DFT results

Y₂O₂(SO₄) (C2/c, no. 15) / r2SCAN meta-GGA / ΔEf -2.95 eV/atom
Rb₂KMnH₆ (Fm3̄m, no. 225) / r2SCAN meta-GGA / ΔEf -0.22 eV/atom
YPt₇Sb₂ (I4/mmm, no. 139) / r2SCAN meta-GGA / ΔEf -0.64 eV/atom
ordered FeTe₀.₇₅Se₀.₂₅ (Imm2, no. 44) / r2SCAN+rVV10 / ΔEf -0.18 eV/atom
EuCuSn₂ (Cmcm, no. 63) / r2SCAN meta-GGA / ΔEf -0.49 eV/atom
PdClF₂ (P1, no. 1) / r2SCAN meta-GGA / ΔEf -1.14 eV/atom
Ba₂Ag₆In (P3̄m1, no. 164) / r2SCAN meta-GGA / ΔEf -0.21 eV/atom
Cu₅RhBr₁₂ (C2/m, no. 12) / r2SCAN+U+rVV10 / ΔEf -0.47 eV/atom